gaseous RuI (name: ruthenium monoiodide) was studied in B2GP-PLYP-D3(BJ)//ωB97X-D3(BJ) (remark: not checked against measurements; not a one-electron transition, so may not be a spectrum's first strong band; probably a little low, as the bonds to iodine come out too short), where its anion vertical detachment energy equals 1.57 eV.
Interstitial Mo in monoclinic HfO2 (P21/c) (in its lowest form at each charge) was studied in r²SCAN (remark: not checked against measurements), where its V_rel (q = +2, E_F = VBM) equals 8.2 Å3 and its relaxation volume (charge state +2, electron reservoir at the CBM) equals 9.9 Å3.